Computed values

transition-state theory on rev-vdW-DF2//r²SCAN+rVV10 predicts that the reaction O-Sn(tBu)(NMe2)2* + H2O → O-Sn(tBu)(NMe2)(OH)* + HNMe2 (co-reactant's ligand exchange; following O-H* + Sn(tBu)(NMe2)3 → O-Sn(tBu)(NMe2)2* + HNMe2; the grafted Sn is bonded to one O of the surface) on α-cristobalite SiO₂(101) surface with 4.9 single silanol groups/nm² (lateral cell size 1.63 nm²) (remark: r2SCAN+rVV10 missed its lab check on barriers; the products lie above the transition state) has a decadic logarithm of the rate of passage over the barrier (s⁻¹ per empty site) starting from gas at 1 Torr and 300 °C of 4.7, a decadic logarithm of the rate of passage over the barrier (s⁻¹ per empty site) starting from gas at 1 Torr and 400 °C of 4.3, a log_10 k(100 °C) for barrier crossing by the adsorbed reactant (k in s⁻¹) of 8.4, a log_10 k(200 °C) for barrier crossing by the adsorbed reactant (k in s⁻¹) of 9.1, a log_10 k(300 °C) for barrier crossing by the adsorbed reactant (k in s⁻¹) of 9.6 and a log_10 k(400 °C) for barrier crossing by the adsorbed reactant (k in s⁻¹) of 9.9.